transition-state theory on HSE06-D3(BJ)//r2SCAN+rVV10 predicts that the reaction O-[C3H9Si]* + GaCl3 → O-GaCl2* + [C3H9Si]Cl at a full inhibitor layer of (dimethylamino)trimethylsilane (bound by SiMe3(NMe2) + H* → SiC3H9* + C2H7N; 2.5 per nm²) on amorphous HfO2 with 6.7 OH per nm² (1.19 nm² cell, gas at 10 Pa) (remark: not checked against measurements; one patch of a glass that a learned potential made; with estimated vibrations) has a common logarithm of the net per-site reaction rate in s⁻¹ at 150 °C, competition from other reactions ignored of -11.6, a common logarithm of the net per-site reaction rate in s⁻¹ at 250 °C, competition from other reactions ignored of -6.9 and a common logarithm of the net per-site reaction rate in s⁻¹ at 350 °C, competition from other reactions ignored of -3.7.